DFT results

Formula & Symmetry & Functional & N(EF) [per eV per atom] \\
\hline
Ca₂ZrPt₃Si₄ & P4̄m2 & r2SCAN meta-GGA & 0.34 \\
CaEuRh₂In₄ & Amm2 & r2SCAN meta-GGA & 0.60 \\
SrScZn₄ & P6/mmm & r2SCAN meta-GGA & 0.45 \\
Ca₂Ag₂Ga & C2/m & r2SCAN meta-GGA & 0.58 \\